Simulation summary

Compound, Symmetry, Method, Remark, Excess enthalpy over a mechanical mixture of C222 Ga₃P₂As and C222 In₃P₂As [meV/atom]
triclinic As₂GaIn₅P₄, #1, OFR2, doubtful: it includes the strain energy of another functional's geometry, 10.29